{"formula": "Mg₄Te₃S", "sg": "P4̄3m", "xc": "r²SCAN", "formation energy [eV per atom]": -1.2}
{"formula": "TiVSi", "sg": "P4/nmm", "case": "under uniaxial strain of -2% in the [100] direction", "xc": "HSEsol", "density of electronic states g(E) within roughly 0.2 eV on either side of the Fermi level [states/eV per atom]": 0.387, "E_strain [meV per atom]": -2.101, "tension-positive uniaxial stress [GPa]": 1.389}
{"formula": "RhAu", "sg": "I4₁/amd", "case": "lattice fixed to that of RhPt", "xc": "r²SCAN+SOC", "computed E_gap [eV]": 0.0}
{"formula": "Pb4Se3Te", "sg": "Cmmm", "xc": "HSE06", "computed E_gap [eV]": 0.6}